First-principles data

compound; space group; system; theory; remark; result
intermetallic Fe7Ni; Pmmm, #47; -; EAM (force field); -; "G_VRH 77.07 GPa; Young's modulus (Voigt–Reuss–Hill average) 203.9 GPa; Poisson's ratio ν_H in the Hill approximation 0.323; longitudinal wave speed c_L in a polycrystal 6.012 km/s; v_t (polycrystal) 3.076 km/s; Debye temperature from elastic constants 455.1 K"
intermetallic WMnFeGa; P4222, #93; -; MACE-MPA-0 (machine-learned potential); -; "G_VRH 75.82 GPa; Young's modulus (Voigt–Reuss–Hill average) 198.1 GPa; Γ-point frequency of the computational cell's topmost phonon branch 238.5 1/cm; configurational energy (F-43m ordering taken as zero) 29.04 meV atom⁻¹; Poisson's ratio ν_H in the Hill approximation 0.306; longitudinal wave speed c_L in a polycrystal 4.846 km/s"
In4N2AsSb; Pmm2; -; PET-OMAD-S (machine-learned potential); -; "G_VRH 21.99 GPa; Young's modulus (Voigt–Reuss–Hill average) 60.10 GPa; Poisson's ratio ν_H in the Hill approximation 0.366; longitudinal wave speed c_L in a polycrystal 4.051 km/s; v_t (polycrystal) 1.861 km/s; Debye temperature from elastic constants 221.6 K"
Na6PO5Br; F-43m; -; MACE-MPA-0 (machine-learned potential); -; "G_VRH 18.51 GPa; Young's modulus (Voigt–Reuss–Hill average) 48.72 GPa; elastic stiffness c11 66.97 GPa; elastic stiffness c12 32.75 GPa; elastic stiffness c44 19.51 GPa; Poisson's ratio ν_H in the Hill approximation 0.316"
intermetallic Mn3Co4Ga; P4/mmm, #123; -; SevenNet-l3i5 (machine-learned potential); -; "G_VRH 64.58 GPa; Young's modulus (Voigt–Reuss–Hill average) 155.4 GPa; elastic stiffness c11 108.1 GPa; elastic stiffness c12 56.10 GPa; elastic stiffness c13 86.06 GPa; elastic stiffness c33 163.0 GPa"
O; Cmcm, #63; starting from the Cmcm structure; r2SCAN+D3(BJ); -; "G_VRH 6.10 GPa; Young's modulus (Voigt–Reuss–Hill average) 16.22 GPa; Poisson's ratio ν_H in the Hill approximation 0.330"
RbTl3I4; Cmmm; -; DFT (PBEsol); -; "G_VRH 6.48 GPa; Young's modulus (Voigt–Reuss–Hill average) 17.13 GPa; Poisson's ratio ν_H in the Hill approximation 0.322; longitudinal wave speed c_L in a polycrystal 2.051 km/s; v_t (polycrystal) 1.050 km/s"
Ga4AsBi3; P-43m, #215; -; PET-MAD-S 1.6 (machine-learned potential); -; "G_VRH 26.77 GPa; Young's modulus (Voigt–Reuss–Hill average) 67.38 GPa; elastic stiffness c11 70.62 GPa; elastic stiffness c12 34.46 GPa; elastic stiffness c44 34.82 GPa; Poisson's ratio ν_H in the Hill approximation 0.259"
Ca2ZnO3; P-3m1; -; rigid-ion Morse (force field); -; "G_VRH 54.51 GPa; Young's modulus (Voigt–Reuss–Hill average) 143.7 GPa; elastic stiffness c11 178.8 GPa; elastic stiffness c12 112.0 GPa; elastic stiffness c13 92.95 GPa; elastic stiffness c33 232.9 GPa"
intermetallic CoRu2Ag; P4/mmm, #123; -; PET-OMat-S (machine-learned potential); -; "G_VRH 68.49 GPa; Young's modulus (Voigt–Reuss–Hill average) 182.4 GPa; elastic stiffness c11 297.4 GPa; elastic stiffness c12 125.4 GPa; elastic stiffness c13 144.9 GPa; elastic stiffness c33 214.0 GPa"
LiZrPdTl; P-43m; -; MACE-MPA-0 (machine-learned potential); -; "G_VRH 30.09 GPa; Young's modulus (Voigt–Reuss–Hill average) 80.04 GPa; elastic stiffness c11 96.06 GPa; elastic stiffness c12 69.70 GPa; elastic stiffness c44 51.76 GPa; Poisson's ratio ν_H in the Hill approximation 0.330"
intermetallic Y2Pt4PbGa; P-3m1, #164; -; PET-OMat-S (machine-learned potential); -; "G_VRH 32.27 GPa; Young's modulus (Voigt–Reuss–Hill average) 88.33 GPa; elastic stiffness c11 171.1 GPa; elastic stiffness c12 119.8 GPa; elastic stiffness c13 83.06 GPa; elastic stiffness c33 126.0 GPa"
LuZrBi; P4/nmm; -; PET-OMat-S (machine-learned potential); -; "G_VRH 22.95 GPa; Young's modulus (Voigt–Reuss–Hill average) 61.44 GPa; elastic stiffness c11 72.33 GPa; elastic stiffness c12 53.51 GPa; elastic stiffness c13 49.38 GPa; elastic stiffness c33 144.2 GPa"
vanadium ruthenium silicide (V5RuSi2); P-4m2, #115; -; PET-OMat-S (machine-learned potential); -; "G_VRH 106.5 GPa; Young's modulus (Voigt–Reuss–Hill average) 271.8 GPa; elastic stiffness c11 325.1 GPa; elastic stiffness c12 157.8 GPa; elastic stiffness c13 109.1 GPa; elastic stiffness c33 420.0 GPa"
NbRh; P4/mmm; -; PET-OMat-S (machine-learned potential); -; "G_VRH 68.22 GPa; Young's modulus (Voigt–Reuss–Hill average) 184.6 GPa; elastic stiffness c11 328.3 GPa; elastic stiffness c12 114.5 GPa; elastic stiffness c13 169.7 GPa; elastic stiffness c33 321.4 GPa"
lithium zirconium rhodium silicide (LiZrRhSi); F-43m, #216; -; MACE-MPA-0+D3(BJ) (machine-learned potential); -; "G_VRH 85.20 GPa; Young's modulus (Voigt–Reuss–Hill average) 226.0 GPa; elastic stiffness c11 295.3 GPa; elastic stiffness c12 178.0 GPa; elastic stiffness c44 109.5 GPa; Poisson's ratio ν_H in the Hill approximation 0.327"
Sr2CdZnO2S2; P3m1, #156; -; MACE-MPA-0 (machine-learned potential); -; "G_VRH 26.04 GPa; Young's modulus (Voigt–Reuss–Hill average) 67.75 GPa; elastic stiffness c11 95.70 GPa; elastic stiffness c12 40.82 GPa; elastic stiffness c13 38.07 GPa; elastic stiffness c33 85.79 GPa"
intermetallic Ni8Zn; I4/mmm, #139; -; MACE-MPA-0 (machine-learned potential); -; "G_VRH 81.37 GPa; Young's modulus (Voigt–Reuss–Hill average) 213.6 GPa; elastic stiffness c11 324.6 GPa; elastic stiffness c12 84.22 GPa; elastic stiffness c13 160.1 GPa; elastic stiffness c33 254.4 GPa"
scandium copper carbide (Sc2CuC2); C2/m, #12; -; PET-OMat-S (machine-learned potential); doubtful: it relaxed to a cell whose proportions differ from the given one's by over 8%; "G_VRH 42.03 GPa; Young's modulus (Voigt–Reuss–Hill average) 110.9 GPa; Poisson's ratio ν_H in the Hill approximation 0.319; longitudinal wave speed c_L in a polycrystal 6.025 km/s; v_t (polycrystal) 3.106 km/s; Debye temperature from elastic constants 434.5 K"
intermetallic FePd5; P4/mmm, #123; -; SevenNet-l3i5 (machine-learned potential); -; "G_VRH 45.62 GPa; Young's modulus (Voigt–Reuss–Hill average) 125.4 GPa; elastic stiffness c11 261.9 GPa; elastic stiffness c12 88.13 GPa; elastic stiffness c13 152.9 GPa; elastic stiffness c33 187.3 GPa"
Ga4Al4P5As3; Pmm2, #25; -; SevenNet-0 (machine-learned potential); -; "G_VRH 32.42 GPa; Young's modulus (Voigt–Reuss–Hill average) 84.97 GPa; Poisson's ratio ν_H in the Hill approximation 0.311; calculated Vickers hardness (empirical relation) 4.895 GPa; longitudinal wave speed c_L in a polycrystal 5.685 km/s; v_t (polycrystal) 2.980 km/s"
platinum aluminum germanide (Pt5AlGe); P4/mmm, #123; -; PET-OMAD-S (machine-learned potential); -; "G_VRH 76.99 GPa; Young's modulus (Voigt–Reuss–Hill average) 206.3 GPa; elastic stiffness c11 297.1 GPa; elastic stiffness c12 176.9 GPa; elastic stiffness c13 175.6 GPa; elastic stiffness c33 279.0 GPa"
BeCu2SnSe4; Aem2; -; PET-OMat-S (machine-learned potential); -; "G_VRH 22.17 GPa; Young's modulus (Voigt–Reuss–Hill average) 58.85 GPa; Γ-point frequency of the computational cell's topmost phonon branch 497.0 1/cm; configurational energy (I-4 ordering taken as zero) 59.45 meV atom⁻¹; Poisson's ratio ν_H in the Hill approximation 0.327; longitudinal wave speed c_L in a polycrystal 4.033 km/s"
intermetallic Zr2Pd7; C2/m, #12; -; MACE-MPA-0 (machine-learned potential); -; "G_VRH 46.57 GPa; Young's modulus (Voigt–Reuss–Hill average) 127.4 GPa; Poisson's ratio ν_H in the Hill approximation 0.367; longitudinal wave speed c_L in a polycrystal 4.703 km/s; v_t (polycrystal) 2.152 km/s; Debye temperature from elastic constants 280.8 K"